First-principles data

We ran HISS on the complex formed by a B dopant on a Ga site and a Ga monovacancy (BGa–VGa) in wurtzite GaN (spin magnetic moments of 2 and 3 μB in charge states +1 and 0, respectively) (remark: the same atoms are lower as another defect; may be a broken-symmetry spin state; the spin is unsure; this method missed its lab check) and found that its transition level above valence band (+1/0) is 1.29 eV and its transition level below conduction band (+1/0) is 2.77 eV.

When S_int inside the layer in free-standing GaS monolayer is calculated with dielectric-dependent range-separated hybrid r²SCAN (remark: the defect holds the carrier little better than the perfect sheet does; one charge is never the lowest in HSE06 (negative U); a charge is only barely stable; such values missed their lab check), the transition level above valence band (+2/+1) is 0.39 eV, the transition level below conduction band (+2/+1) is 3.90 eV and the transition level relative to the vacuum level (+2/+1) is -6.94 eV.

We ran HSE06 hybrid DFT on an As interstitial defect (As_i) in HfZrO4 (space group P21, #4) (ordered alloy) (remark: a lower state may be missing; the guest may have taken a host atom's site; the host's gap may be too narrow; this method missed its lab check) and found that its transition level above valence band (-1/-3) is 3.84 eV and its transition level below conduction band (-1/-3) is 1.91 eV.

When a Ru dopant on a Ta site (RuTa) in ferroelectric LiTaO3 is calculated with G0W0@r²SCAN + r²SCAN relaxation energies (remark: less sure for a partly filled d or f shell; a charge may not be stable; the host's gap is unsure; not converged with the cell's size; not checked against measurements), the transition level above valence band (+3/+2) is 1.17 eV.

We ran HSE06 hybrid DFT on interstitial O in amorphous InGaZnO4 of low density (5.24 g/cm³) (at a site where it rests at charge 0 as a peroxide ion, with O bonded to Ga at 1.86 Å, In at 2.18 Å, and O bonded to Zn at 2.02 Å, In at 2.18 Å) (remark: a learned potential made the glass; not checked against measurements, and a related check on crystals missed; one site in one model) and found that its transition level above valence band (0/-2) is 1.59 eV.

When Ge on W's site in 2H-WS2 (space group P63/mmc) is calculated with HSE06 hybrid DFT, the transition level above valence band (0/-1) is 0.27 eV, the transition level below conduction band (0/-1) is 1.32 eV, the transition level above valence band (-1/-2) is 0.91 eV and the transition level below conduction band (-1/-2) is 0.68 eV.

We ran DD-RSH-CAM on an Ag dopant on a Hf site (AgHf) in m-HfO2 (remark: less sure for a partly filled d or f shell) and found that its transition level above valence band (-2/-3) is 3.45 eV and its transition level below conduction band (-2/-3) is 3.33 eV.

We ran r²SCAN+rVV10 on Mo-site Zr in free-standing 2H-MoSe2 single layer (remark: such values missed their lab check) and found that its transition level above valence band (-1/-2) is 1.40 eV, its transition level below conduction band (-1/-2) is 0.17 eV and its transition level relative to the vacuum level (-1/-2) is -4.18 eV.

We ran r²SCAN+rVV10 on As substitutional at the S site of freestanding single-layer 1T-ZrS2 (remark: such values missed their lab check) and found that its transition level above valence band (+2/+1) is 0.36 eV, its transition level below conduction band (+2/+1) is 1.17 eV, its transition level relative to the vacuum level (+2/+1) is -6.44 eV, its transition level above valence band (+1/-1) is 0.61 eV, its transition level below conduction band (+1/-1) is 0.92 eV and its transition level relative to the vacuum level (+1/-1) is -6.19 eV.

When C on N's site next to a vacancy of N in BN (space group F-43m) (in its lowest form at each charge) is calculated with DD-r²SCAN (remark: not checked against measurements), the transition level above valence band (+1/0) is 1.81 eV, the pressure coefficient of the transition level's height above the valence band (+1/0) is -17 meV/GPa and the pressure coefficient of the transition level's depth below the conduction band (+1/0) is 21 meV/GPa.

We ran r2SCAN meta-GGA on a F dopant on a C site (FC) in 4H-SiC (k configuration on the C sublattice, M(q = +1) = 0 μ_B, M(q = 0) = 1 μ_B) (remark: this method missed its lab check) and found that its transition level above valence band (+1/0) is 2.41 eV and its transition level below conduction band (+1/0) is 0.20 eV.

We ran DD-r²SCAN on substitutional Pt (PtSi) in diamond cubic Si (space group Fd-3m, #227) (most favourable atomic arrangement for each defect charge) (remark: the spin is unsure) and found that its transition level above valence band (0/-1) is 0.86 eV, its pressure coefficient of the transition level's height above the valence band (0/-1) is 1 meV/GPa and its pressure coefficient of the transition level's depth below the conduction band (0/-1) is -18 meV/GPa. When Si (Fd-3m) is measured, the defect level above the valence band is 0.42 eV (for Pt, acceptor).